Computed values

According to PBE0-D3(BJ)//ωB97X-D3(BJ), the gas-phase dissociative electron attachment e⁻ + Ru(allyl)(cod) → Ru(cod)⁻ + allyl (cod: 1,5-cyclooctadiene) (remark: not checked against measurements) has a 0 K thermochemical threshold energy of 2.59 eV. At the B2GP-PLYP-D3(BJ)//ωB97X-D3(BJ) level, the gas-phase dissociative electron attachment e⁻ + ScCl3(NHMe2) → ScCl2(NHMe2) + Cl⁻ (remark: not checked against measurements) shows a 0 K thermochemical threshold energy of 1.98 eV. At the r2SCAN-D4//ωB97X-D3(BJ) level, the gas-phase dissociative electron attachment e⁻ + InMe2(OH) → InMe(OH) + CH3⁻ (remark: not checked against measurements) shows a 0 K thermochemical threshold energy of 2.46 eV. According to ωB97M-V//ωB97X-D3(BJ), the gas-phase dissociative ionization e⁻ + TiCpMe → TiMe⁺ + Cp + 2 e⁻ (remark: not checked against measurements; unsure, as CCSD(T) disagrees) has a 0 K thermochemical threshold energy of 10.59 eV. According to PBE0-D3(BJ)//ωB97X-D3(BJ), the gas-phase ion-pair formation e⁻ + InCl(NEtMe) → In(NEtMe)⁺ + Cl⁻ + e⁻ (remark: not checked against measurements) has a 0 K thermochemical threshold energy of 5.70 eV. At the B2GP-PLYP-D3(BJ)//ωB97X-D3(BJ) level, H-atom loss on electron ionization of gaseous SiH₂Br₂ (products: SiHBr₂⁺ + H + 2 e⁻) (remark: not checked against measurements) shows a 0 K thermochemical threshold energy of 11.29 eV. At the B2GP-PLYP-D3(BJ)//ωB97X-D3(BJ) level, the gas-phase ion-pair formation e⁻ + Ni(CO)3(PH3) → Ni(CO)2(PH3)⁻ + CO⁺ + e⁻ (remark: not checked against measurements; spin-contaminated) shows a 0 K thermochemical threshold energy of 15.43 eV. At the ωB97M-V//ωB97X-D3(BJ) level, the gas-phase dissociative ionization e⁻ + InMe2(OPh) → InMe(OPh) + CH3⁺ + 2 e⁻ (remark: not checked against measurements) shows a 0 K thermochemical threshold energy of 12.46 eV.